Calculated properties

VTaSe5 (Cmmm) by DFT-r2SCAN -> mass density 4.030 g/cm3, mean NN distance 2.367 Å, lattice constant a 9.467 Å, b lattice parameter 11.67 Å, cell parameter along the c axis 9.354 Å, mean bond length between the Se site and its 2 nearest neighbours 2.406 Å
Al2ScLaO6 (I-42m) by DFT-PBEsol -> mass density 5.488 g/cm3, mean NN distance 1.971 Å, lattice constant a 5.211 Å, cell parameter along the c axis 7.439 Å, mean bond length between the Sc site and its 8 nearest neighbours 2.385 Å
AlB3As4 (Pmm2) by PBE+D3(BJ) -> mass density 3.870 g/cm3, mean NN distance 2.011 Å, lattice constant a 3.518 Å, b lattice parameter 6.995 Å, cell parameter along the c axis 6.261 Å, avg. 1NN shell distance (As site) 2.014 Å
PbGaCa2 (Amm2) by DFT-PBEsol -> mass density 5.238 g/cm3, mean NN distance 3.011 Å, lattice constant a 4.385 Å, b lattice parameter 4.553 Å, cell parameter along the c axis 11.34 Å, mean bond length between the Pb site and its 2 nearest neighbours 2.829 Å
NiRuSi (F-43m) by DFT-PBEsol -> mass density 7.697 g/cm3, mean NN distance 2.361 Å, lattice constant a 5.453 Å, mean bond length between the Ru site and its 4 nearest neighbours 2.361 Å
Cs2O (Pnma) by DFT-r2SCAN -> mass density 5.036 g/cm3, b lattice parameter 5.408 Å, cell parameter along the c axis 9.855 Å; vs expt.: Cs2O (hexagonal, R-3m): density = 4.65 g/cm³ (298 K)
hcp Cu, initial structure: P-3m1 by DFT-PBE -> mass density 8.722 g/cm3, mean NN distance 2.576 Å, lattice constant a 2.577 Å, cell parameter along the c axis 4.206 Å, shortest Cu–X distance (X any atom) 2.576 Å; vs expt.: Cu (Fm-3m): density = 8960 kg/m³ (at STP)
Mg3Zn3SSe5 (P3m1) by DFT-PBEsol -> mass density 4.073 g/cm3, mean NN distance 2.458 Å, lattice constant a 4.042 Å, cell parameter along the c axis 20.05 Å, mean bond length between the Mg site and its 4 nearest neighbours 2.534 Å
AuAsF4 (Cmmm), 8 GPa by DFT-PBEsol -> mass density 6.934 g/cm3, mean NN distance 1.948 Å, mean bond length between the Au site and its 6 nearest neighbours 2.390 Å
rutile NbO2 (P42/mnm) by DFT-PBE -> mass density 5.779 g/cm3, mean NN distance 2.029 Å, lattice constant a 4.960 Å, cell parameter along the c axis 2.918 Å, mean bond length between the Nb site and its 6 nearest neighbours 2.061 Å; vs expt.: density = 5.9 g/cm³ (rutile type), a = 4.84 Å (rutile)
CdN4 (C2/m) by DFT-PBEsol -> mass density 5.164 g/cm3, mean NN distance 1.527 Å, lattice constant a 6.446 Å, b lattice parameter 3.876 Å, cell parameter along the c axis 4.424 Å, lattice angle β of the conventional cell 101.5 °
Pb2AsPS6 (C2/m) by DFT-PBE -> mass density 5.462 g/cm3, mean NN distance 2.468 Å, lattice constant a 11.36 Å, b lattice parameter 6.703 Å, cell parameter along the c axis 6.824 Å, lattice angle β of the conventional cell 123.5 °
SnTi3 (Pm-3m), ε_[001] = -0.75%, uniaxial by DFT-PBE -> mass density 6.038 g/cm3, mean NN distance 2.938 Å, shortest Ti nearest-neighbour distance 2.938 Å, maximum first-shell Ti–neighbour separation r_max 2.954 Å, mean transverse normal strain 0.344 %; vs expt.: unstrained SnTi3 (P63/mmc): density = 6 g/cm³
ordered HfGe0.5Sn0.5 (P3m1) by DFT-PBE -> mass density 8.760 g/cm3, mean NN distance 2.860 Å, lattice constant a 4.358 Å, cell parameter along the c axis 12.64 Å, mean bond length between the Hf site and its 4 nearest neighbours 2.889 Å
omega-Nb (P6/mmm) by DFT-PBEsol -> mass density 8.671 g/cm3, mean NN distance 2.650 Å, lattice constant a 4.823 Å, cell parameter along the c axis 2.650 Å, avg. 1NN shell distance (Nb site) 2.961 Å; vs expt.: Nb (bcc, Im-3m): density = 8.58 g/cm³ (293 K, X-ray diffraction)
Ni6PtPd (P4/mmm) by DFT-PBEsol -> mass density 11.69 g/cm3, mean NN distance 2.541 Å, lattice constant a 3.594 Å, cell parameter along the c axis 7.188 Å, mean bond length between the Pd site and its 12 nearest neighbours 2.542 Å
Ru3W (Pm-3m) by DFT-PBEsol -> mass density 14.53 g/cm3, mean NN distance 2.700 Å, lattice constant a 3.818 Å, mean bond length between the W site and its 12 nearest neighbours 2.700 Å
Si2CN (R-3m) by DFT (LDA) -> mass density 3.967 g/cm3, mean NN distance 2.034 Å, lattice constant a 2.897 Å, cell parameter along the c axis 14.20 Å, mean bond length between the Si site and its 6 nearest neighbours 2.049 Å
ordered Hf0.375Zr0.625Si (Pm) by DFT-PBE -> mass density 7.198 g/cm3, mean NN distance 2.603 Å, lattice constant a 6.972 Å, b lattice parameter 3.803 Å, cell parameter along the c axis 10.58 Å, lattice angle β of the conventional cell 90.03 °
LiAgClBr (P3m1) by DFT-PBEsol -> mass density 3.858 g/cm3, mean NN distance 2.439 Å, lattice constant a 4.159 Å, cell parameter along the c axis 6.614 Å, mean bond length between the Li site and its 4 nearest neighbours 2.476 Å
ordered Si0.25Ge0.75 (P6_3mc) by DFT-PBEsol -> mass density 4.652 g/cm3, mean NN distance 2.407 Å, lattice constant a 3.954 Å, cell parameter along the c axis 12.97 Å, mean bond length between the Si site and its 4 nearest neighbours 2.407 Å
ordered TaSi1.5Ge0.5 (Amm2) by DFT-PBEsol -> mass density 9.684 g/cm3, mean NN distance 2.688 Å, lattice constant a 4.647 Å, b lattice parameter 4.647 Å, cell parameter along the c axis 8.238 Å, mean bond length between the Ta site and its 10 nearest neighbours 2.709 Å
Ge2CO6 (C222) by DFT-PBE -> mass density 3.450 g/cm3, mean NN distance 1.559 Å, lattice constant a 5.085 Å, b lattice parameter 8.631 Å, cell parameter along the c axis 5.554 Å
FeMn2O3 (P-3m1) by DFT-PBEsol -> mass density 5.951 g/cm3, mean NN distance 2.138 Å, lattice constant a 3.049 Å, cell parameter along the c axis 7.405 Å, mean bond length between the Fe site and its 6 nearest neighbours 2.148 Å